Calculated properties

Formula  Symmetry  Case  Theory  Remark  Result
Tb2PtZn intermetallic  P21/m, No. 11  neutral Zn monovacancy  r2SCAN  4f moments left out  total magnetic moment change ΔM upon vacancy formation 0.00 μ_B
copper scandium selenide (CuSc5Se4)  I4/m, No. 87  -  r2SCAN  -  total magnetic moment per atom 0.00 μ_B/atom
clinopyroxene CaZnGe2O6  -  -  a search for surface states (r2SCAN)  may differ on a face or cut of like energy  calculated energy depth to which empty surface states extend into the bandgap 0.00 eV; calculated extent of occupied surface states into the band gap 0.18 eV; calculated total extent of surface states into the band gap 0.18 eV
scandium gallium telluride (Sc7Ga2Te2)  Imm2, No. 44  -  PBEsol  -  density ρ 4.87 g cm⁻³; E_compound − E_competing phases 22 meV atom⁻¹; density of states at the Fermi level 0.92 per eV per atom